First-principles data

At the transition-state theory on ωB97M-V//r2SCAN+rVV10 level, the reaction O-H* + MoO2(acac)2 → O-MoO2(acac)* + Hacac (MoO2(acac)2 = bis(acetylacetonato)dioxomolybdenum) on non-crystalline Ta2O5 with 4.7 surface OH groups per square nanometer (supercell area 1.27 nm², p_gas = 10 Pa) (remark: not checked against measurements; one patch of a glass that a learned potential made; the slab has a lower form) shows an Ea for desorption of the gaseous product (Arrhenius, 250 °C) of 1.09 eV and a base-10 logarithm of the product desorption rate constant in s⁻¹ at 250 °C of 8.1.
According to r2SCAN+rVV10, a surface O atom (bonded to Si, and to Hf of the adsorbate; 0.3 Å below the adsorbate-free surface's top heavy atom) beside the adsorbed product of the step O-Hf(C5H5)(NMe2)2* + HCOOH → O-Hf(C5H5)(NMe2)(O2CH)* + HNMe2 (earlier: HfCp(NMe2)3 binds at O-H and loses NMe2 as HNMe2) on hydroxylated α-cristobalite SiO2(101) (single silanols, 4.9 OH/nm²) (areal coverage of 0.61 per square nanometer) (remark: the product may have lower forms) has a r(O-Si) of 1.59 Å and an O–Hf bond length to the adsorbate of 1.98 Å.
At the r2SCAN meta-GGA level, a Ga atom (bonded to 4 O; 3.70 Å from the defect) at interstitial H (charge -1; as a hydroxyl; nearest metals In at 2.6 Å, In at 2.8 Å, In at 2.8 Å, In at 2.9 Å and Ga at 3.0 Å) in amorphous indium-gallium oxide (3:1 In:Ga) (remark: not checked against measurements; a learned potential made the glass; the structure isn't a minimum in HSE06; it may ionize in a larger cell; metals trap two of the electrons, and in HSE06 such forms are almost never as stable as charge +1; includes a lasting rearrangement of the glass; without the cell's charged background, about 0.2 eV higher per unit of positive charge; with the core hole its sign may differ) shows an initial-state Ga 1s core-level shift (CLS) from the mean Ga binding energy in the defect-free film of -0.19 eV and an initial-state Ga 1s core-level binding energy shift relative to the same atom in the defect-free structure of 0.07 eV.
At the DFT-LDA level, ZrO2:Al,Nb (12.5 and 12.5 cat%, respectively) in the monoclinic P21/c phase (relaxed lattice parameters and positions (zero stress), one Zr24Al4Nb4O64 SQS, no configurational averaging) (remark: not checked against measurements) shows a shortest cell edge in the pseudocubic setting of 5.018 Å, an intermediate axis length of the pseudocubic unit cell of 5.069 Å and a longest cell edge in the pseudocubic setting of 5.233 Å.
According to r2SCAN+rVV10//rev-vdW-DF2, the dissociation step *HCOOH → *HCO + *OH on Br/Mo(110) with 5.3 Br atoms per nm² already on the surface (slab area 1.12 × 10⁻¹⁴ cm² per cell) (remark: the same calculation in rev-vdW-DF2 missed its lab check on clean surfaces' barriers; the layer rearranges into a higher form than its reference, and a lower one may exist; any barrier to entering the layer is left out) has a transition-state energy referenced to the vapour-phase reactant of -1.02 eV.
According to r2SCAN+rVV10, the reaction Hf* + F* + Ga(NMe2)3(g) → Hf(NMe2)* + GaF(NMe2)2(g) at a top Hf atom (originally bonded to already come out onto the surface, 6.3 Å from its site, and has 6 F) on surface-fluorinated monoclinic HfO2(-111) (F coverage: 18.3 atoms/nm²) (rebuilt surface, 1.31 nm² simulation cell) (remark: not checked against measurements; the surface has many rebuilt forms, and lower ones may exist; the surface is metastable, as it has a lower form) has a ΔE of ligand uptake of 0.21 eV.
At the ωB97M-V//ωB97X-D3(BJ) level, the gas-phase dissociative ionization e⁻ + Si(NMe2)3(OEt) → Si(NMe2)2(OEt) + NMe2⁺ + 2 e⁻ (remark: not checked against measurements; a ground state's spin is unsure; the ion is taken intact, though it has a lower isomer) shows a thermochemical threshold at 0 K of 13.20 eV.
At the LAK on r2SCAN geometries level, a Zn atom (bonded to 4 O at 1.92 to 2.00 Å) in a-InGaZnO4 obtained at a quenching rate of 270 K ps⁻¹ (pristine, quenched model 7) (remark: such values missed their lab check; a learned potential made the glass; the sign means little, as η is near 1) shows a ⁶⁷Zn quadrupole coupling constant (C_Q) of -14.1 MHz.
At the PBE0-D3(BJ) level, the gas-phase reaction ZnMe(OiPr) → ZnMe(OH) + propene (remark: not checked against measurements) shows a ΔH^‡(298 K), single step of 248.0 kJ mol⁻¹ and an entropy of activation at 298 K and 1 bar (one step) of 12 J/(mol K).
According to transition-state theory on HSE06-D3(BJ)//r2SCAN+rVV10 with a CCSD(T) cluster correction, the reaction H* + Cl* → HCl(g) (recombinative desorption) at neighbouring atoms of two dimers in one row (Si-H and Ge-Cl) on otherwise H-covered Si(001)-2×1 (2.36 nm² cell) (remark: r2SCAN+rVV10 missed its lab check on barriers; a lower path may exist; the saddle may be that of another motion) has a decadic logarithm of the kinetic constant for passing over the barrier, k in s⁻¹, at 400 °C of -5.8, a decadic logarithm of the kinetic constant for passing over the barrier, k in s⁻¹, at 600 °C of -1.1, a decadic logarithm of the kinetic constant for passing over the barrier, k in s⁻¹, at 800 °C of 1.8 and a decadic logarithm of the kinetic constant for passing over the barrier, k in s⁻¹, at 1000 °C of 3.9.
At the DFT (PBEsol) level, antipolar orthorhombic ZrO2 (space group Pbca) in which gallium substitutes for 12.5% of the cations and fluorine for 6.25% of the anions (relaxed lattice parameters and positions (zero stress), one Zr28Ga4O60F4 SQS, no configurational averaging) (remark: not checked against measurements) shows an energy difference from the polar Pca2_1 phase, E − E(Pca2_1) of 11.5 meV per formula unit.
At the ωB97M-V//ωB97X-D3(BJ) level, the gas-phase dissociation AlF3(NCMe)⁻ → AlF2(NCMe) + F⁻ (NCMe: acetonitrile) (remark: not checked against measurements) shows a dissociation energy at 0 K of 4.82 eV.